AlZnPtSc (F-43m, cubic) was studied in DFT-r2SCAN, where its plasma frequency equals 4.33 eV, its rms Fermi velocity equals 5.40 ×10⁵ m/s and its resistivity times mean free path equals 14.9 ×10⁻¹⁶ Ω m².
ordered Ca$_{2}$Mg$_{0.5}$Zn$_{2.5}$ (P4/mmm, tetragonal) was studied in DFT-r2SCAN, where its plasma frequency equals 5.90 eV, its rms Fermi velocity equals 7.21 ×10⁵ m/s, its resistivity times mean free path equals 11.2 ×10⁻¹⁶ Ω m², its lowest plasma frequency equals 5.77 eV, its highest plasma frequency equals 5.97 eV and its resistivity times mean free path along best axis equals 11.1 ×10⁻¹⁶ Ω m².
InAu$_{2}$Sr (P6$_{3}$/mmc, hexagonal) was studied in DFT-r2SCAN, where its plasma frequency equals 5.78 eV, its rms Fermi velocity equals 8.77 ×10⁵ m/s, its resistivity times mean free path equals 13.9 ×10⁻¹⁶ Ω m², its lowest plasma frequency equals 3.73 eV, its highest plasma frequency equals 6.57 eV and its resistivity times mean free path along best axis equals 11.4 ×10⁻¹⁶ Ω m².
Within DFT-r2SCAN, GaLa$_{2}$Ge$_{3}$ (Pmm2, orthorhombic) is found to have a plasma frequency of 3.97 eV, a rms Fermi velocity of 5.40 ×10⁵ m/s, a resistivity times mean free path of 18.0 ×10⁻¹⁶ Ω m², a lowest plasma frequency of 3.25 eV, a highest plasma frequency of 4.63 eV and a resistivity times mean free path along best axis of 14.3 ×10⁻¹⁶ Ω m².
SnLa$_{7}$Cl$_{12}$ (R-3, rhombohedral) was studied in r2SCAN+rVV10, where its plasma frequency equals 1.19 eV, its rms Fermi velocity equals 4.23 ×10⁵ m/s, its resistivity times mean free path equals 147 ×10⁻¹⁶ Ω m², its lowest plasma frequency equals 0.10 eV, its highest plasma frequency equals 2.06 eV and its resistivity times mean free path along best axis equals 49.1 ×10⁻¹⁶ Ω m².
Within DFT-r2SCAN, In$_{3}$AuSr$_{2}$ (Fmmm, orthorhombic) is found to have a plasma frequency of 4.18 eV, a rms Fermi velocity of 6.92 ×10⁵ m/s, a resistivity times mean free path of 20.8 ×10⁻¹⁶ Ω m², a lowest plasma frequency of 3.41 eV, a highest plasma frequency of 5.37 eV and a resistivity times mean free path along best axis of 12.7 ×10⁻¹⁶ Ω m².
Within DFT-r2SCAN, In$_{2}$Pd$_{2}$Ca (P2$_{1}$/m, monoclinic) is found to have a plasma frequency of 4.78 eV, a rms Fermi velocity of 6.73 ×10⁵ m/s, a resistivity times mean free path of 15.0 ×10⁻¹⁶ Ω m², a lowest plasma frequency of 3.65 eV, a highest plasma frequency of 5.60 eV and a resistivity times mean free path along best axis of 10.9 ×10⁻¹⁶ Ω m².
Bi$_{5}$SnIn$_{7}$ (Cm, monoclinic) was studied in r2SCAN+rVV10, where its plasma frequency equals 3.94 eV, its rms Fermi velocity equals 6.37 ×10⁵ m/s, its resistivity times mean free path equals 22.0 ×10⁻¹⁶ Ω m², its lowest plasma frequency equals 3.26 eV, its highest plasma frequency equals 4.62 eV and its resistivity times mean free path along best axis equals 17.1 ×10⁻¹⁶ Ω m².
Al$_{2}$V$_{5}$H$_{2}$ (C2/m, monoclinic) was studied in DFT-r2SCAN, where its plasma frequency equals 1.95 eV, its rms Fermi velocity equals 1.72 ×10⁵ m/s, its resistivity times mean free path equals 24.8 ×10⁻¹⁶ Ω m², its lowest plasma frequency equals 1.24 eV, its highest plasma frequency equals 2.65 eV and its resistivity times mean free path along best axis equals 14.5 ×10⁻¹⁶ Ω m².
Within DFT-r2SCAN, AuCo$_{2}$Sc$_{5}$ (I4/mcm, tetragonal) is found to have a plasma frequency of 1.70 eV, a rms Fermi velocity of 1.89 ×10⁵ m/s, a resistivity times mean free path of 34.7 ×10⁻¹⁶ Ω m², a lowest plasma frequency of 1.48 eV, a highest plasma frequency of 1.79 eV and a resistivity times mean free path along best axis of 31.8 ×10⁻¹⁶ Ω m².
Within DFT-r2SCAN, AlNiLa$_{2}$ (R3m, rhombohedral) is found to have a plasma frequency of 3.31 eV, a rms Fermi velocity of 3.16 ×10⁵ m/s, a resistivity times mean free path of 15.0 ×10⁻¹⁶ Ω m², a lowest plasma frequency of 3.24 eV, a highest plasma frequency of 3.46 eV and a resistivity times mean free path along best axis of 13.5 ×10⁻¹⁶ Ω m².
Within DFT-r2SCAN, RuMnSi$_{2}$ (Pmma, orthorhombic) is found to have a plasma frequency of 5.21 eV, a rms Fermi velocity of 5.40 ×10⁵ m/s, a resistivity times mean free path of 11.1 ×10⁻¹⁶ Ω m², a lowest plasma frequency of 4.14 eV, a highest plasma frequency of 5.87 eV and a resistivity times mean free path along best axis of 8.52 ×10⁻¹⁶ Ω m².
Sn$_{3}$Pd$_{4}$Y (Pm, monoclinic) was studied in DFT-r2SCAN, where its plasma frequency equals 4.24 eV, its rms Fermi velocity equals 5.93 ×10⁵ m/s, its resistivity times mean free path equals 17.1 ×10⁻¹⁶ Ω m², its lowest plasma frequency equals 3.63 eV, its highest plasma frequency equals 4.94 eV and its resistivity times mean free path along best axis equals 13.2 ×10⁻¹⁶ Ω m².
Within DFT-r2SCAN, In$_{3}$Pt$_{2}$La (P6/mmm, hexagonal) is found to have a plasma frequency of 5.62 eV, a rms Fermi velocity of 7.84 ×10⁵ m/s, a resistivity times mean free path of 13.3 ×10⁻¹⁶ Ω m², a lowest plasma frequency of 5.54 eV, a highest plasma frequency of 5.77 eV and a resistivity times mean free path along best axis of 13.0 ×10⁻¹⁶ Ω m².
LaPd2Zn5 (Immm) was studied in DFT-r2SCAN, where its plasma frequency equals 5.24 eV, its rms Fermi velocity equals 6.55 ×10⁵ m/s, its resistivity times mean free path equals 12.5 ×10⁻¹⁶ Ω m², its lowest plasma frequency equals 4.13 eV, its highest plasma frequency equals 5.90 eV and its resistivity times mean free path along best axis equals 9.78 ×10⁻¹⁶ Ω m².
Within DFT-r2SCAN, Ag$_{6}$Pt$_{2}$Pd (C2/m, monoclinic) is found to have a plasma frequency of 5.18 eV, a rms Fermi velocity of 7.09 ×10⁵ m/s, a resistivity times mean free path of 14.5 ×10⁻¹⁶ Ω m², a lowest plasma frequency of 4.73 eV, a highest plasma frequency of 5.83 eV and a resistivity times mean free path along best axis of 13.1 ×10⁻¹⁶ Ω m².
Within DFT-r2SCAN, Ti$_{4}$CoS$_{8}$ (C2/m, monoclinic) is found to have a plasma frequency of 2.05 eV, a rms Fermi velocity of 3.06 ×10⁵ m/s, a resistivity times mean free path of 37.3 ×10⁻¹⁶ Ω m², a lowest plasma frequency of 1.24 eV, a highest plasma frequency of 2.35 eV and a resistivity times mean free path along best axis of 28.9 ×10⁻¹⁶ Ω m².
Pd$_{6}$FeSc (P4/mmm, tetragonal) was studied in DFT-r2SCAN, where its plasma frequency equals 4.04 eV, its rms Fermi velocity equals 4.05 ×10⁵ m/s, its resistivity times mean free path equals 14.7 ×10⁻¹⁶ Ω m², its lowest plasma frequency equals 3.74 eV, its highest plasma frequency equals 4.17 eV and its resistivity times mean free path along best axis equals 13.8 ×10⁻¹⁶ Ω m².
CaNiP2 (I-4m2, tetragonal) was studied in DFT-r2SCAN, where its plasma frequency equals 5.03 eV, its rms Fermi velocity equals 5.62 ×10⁵ m/s, its resistivity times mean free path equals 11.2 ×10⁻¹⁶ Ω m², its lowest plasma frequency equals 4.52 eV, its highest plasma frequency equals 5.93 eV and its resistivity times mean free path along best axis equals 8.50 ×10⁻¹⁶ Ω m².
Within DFT-r2SCAN, EuPdCuP2 (I-4m2) is found to have a plasma frequency of 3.79 eV, a rms Fermi velocity of 4.97 ×10⁵ m/s, a resistivity times mean free path of 18.7 ×10⁻¹⁶ Ω m², a lowest plasma frequency of 3.72 eV, a highest plasma frequency of 3.91 eV and a resistivity times mean free path along best axis of 17.4 ×10⁻¹⁶ Ω m².
ZnV$_{2}$C (R3m, rhombohedral) was studied in DFT-r2SCAN, where its plasma frequency equals 1.88 eV, its rms Fermi velocity equals 2.00 ×10⁵ m/s, its resistivity times mean free path equals 29.9 ×10⁻¹⁶ Ω m², its lowest plasma frequency equals 1.84 eV, its highest plasma frequency equals 1.94 eV and its resistivity times mean free path along best axis equals 29.1 ×10⁻¹⁶ Ω m².
Al$_{3}$ZnBa$_{4}$ (Pmm2, orthorhombic) was studied in DFT-r2SCAN, where its plasma frequency equals 2.38 eV, its rms Fermi velocity equals 3.30 ×10⁵ m/s, its resistivity times mean free path equals 30.4 ×10⁻¹⁶ Ω m², its lowest plasma frequency equals 1.44 eV, its highest plasma frequency equals 3.41 eV and its resistivity times mean free path along best axis equals 15.9 ×10⁻¹⁶ Ω m².
Y$_{8}$Ge$_{5}$P (I-4, tetragonal) was studied in DFT-r2SCAN, where its plasma frequency equals 1.52 eV, its rms Fermi velocity equals 1.61 ×10⁵ m/s, its resistivity times mean free path equals 37.7 ×10⁻¹⁶ Ω m², its lowest plasma frequency equals 1.43 eV, its highest plasma frequency equals 1.56 eV and its resistivity times mean free path along best axis equals 36.2 ×10⁻¹⁶ Ω m².
Within DFT-r2SCAN, La3Pd4Ga4 (Immm) is found to have a plasma frequency of 3.62 eV, a rms Fermi velocity of 4.10 ×10⁵ m/s, a resistivity times mean free path of 16.2 ×10⁻¹⁶ Ω m², a lowest plasma frequency of 2.45 eV, a highest plasma frequency of 4.43 eV and a resistivity times mean free path along best axis of 10.8 ×10⁻¹⁶ Ω m².